Simulation summary

## AgInSb (R3m)
optB88-vdW results
mean density of states in a window of roughly ±0.2 eV centred on EF: 0.402 states/eV per atom
mean carrier speed at the Fermi energy: 10.07 10⁵ m/s

## ordered MoTe1.75Se0.25 (Cm)
rev-vdW-DF2 results
mean atomic volume: 24.8 Å³/atom

## Li2SrGeSe4 (I-42m), at 1 GPa
DFT-r2SCAN results
mean atomic volume: 23.7 Å³/atom

## HfTaSi2C4 (P3m1)
DFT-r2SCAN results
mean atomic volume: 12.7 Å³/atom